Computed values

- Pd₃Cu₃In₂ (Pmmm, #47): r2SCAN nearest neighbours (Cu–Cu) 2.72 Å, nearest neighbours (Pd–Cu) 2.73 Å, nearest neighbours (Pd–In) 2.74 Å
- Li₂AgPO₄ (I-42m, #121): r2SCAN nearest neighbours (P–O) 1.55 Å, nearest neighbours (Li–O) 2.00 Å, nearest neighbours (Ag–O) 2.35 Å
- Tl₃Ba₂NpTe₆ (C2/m, #12): r2SCAN+rVV10 nearest neighbours (Np–Te) 3.05 Å, nearest neighbours (Tl–Te) 3.30 Å, nearest neighbours (Ba–Te) 3.44 Å
- Ra₂MnNpO₆ (Fm-3m, #225): r2SCAN+U nearest neighbours (Np–O) 2.09 Å, nearest neighbours (Mn–O) 2.18 Å, nearest neighbours (Ra–O) 3.02 Å
- K5NpF9 (Cmc21): r2SCAN+U nearest neighbours (Np–F) 2.23 Å, nearest neighbours (K–F) 2.58 Å
- CuSi (Pnma, #62): r2SCAN nearest neighbours (Si–Si) 2.38 Å, nearest neighbours (Cu–Si) 2.40 Å
- LiFeAlF₆ (P4₂nm, #102): r2SCAN+U nearest neighbours (Al–F) 1.80 Å, nearest neighbours (Li–F) 1.99 Å, nearest neighbours (Fe–F) 2.02 Å
- SrAu₅In (I-4m2, #119): r2SCAN nearest neighbours (Au–In) 2.74 Å, nearest neighbours (Au–Au) 2.81 Å, nearest neighbours (Sr–Au) 3.16 Å
- ScFePd4Ga2 (P4/mmm): r2SCAN nearest neighbours (Fe–Pd) 2.64 Å, nearest neighbours (Pd–Ga) 2.64 Å, nearest neighbours (Sc–Pd) 2.74 Å
- ScTaCoRu (P4mm, #99): r2SCAN nearest neighbours (Ta–Co) 2.65 Å, nearest neighbours (Ta–Ru) 2.68 Å, nearest neighbours (Sc–Co) 2.78 Å
- PaON (F-43m, #216): r2SCAN nearest neighbours (Pa–N) 2.34 Å, nearest neighbours (Pa–O) 2.34 Å
- Rb₂BaCdAs₂ (Pmc2₁, #26): r2SCAN+rVV10 nearest neighbours (Cd–As) 2.83 Å, nearest neighbours (Ba–As) 3.26 Å, nearest neighbours (Rb–As) 3.28 Å
- Au₇In₂Bi (Cmmm, #65): r2SCAN nearest neighbours (Au–In) 2.75 Å, nearest neighbours (Au–Au) 2.77 Å, nearest neighbours (Au–Bi) 3.07 Å
- Cs₃TbBi₂Te₆ (C2/m, #12): r2SCAN+rVV10 nearest neighbours (Tb–Te) 3.12 Å, nearest neighbours (Bi–Te) 3.16 Å, nearest neighbours (Cs–Te) 3.78 Å
- ScNpCl₆ (C2/m, #12): r2SCAN+rVV10 nearest neighbours (Sc–Cl) 2.49 Å, nearest neighbours (Np–Cl) 2.72 Å
- Sc6Ir2In (Immm): r2SCAN nearest neighbours (Sc–Ir) 2.59 Å, nearest neighbours (Ir–In) 2.99 Å, nearest neighbours (Sc–In) 2.99 Å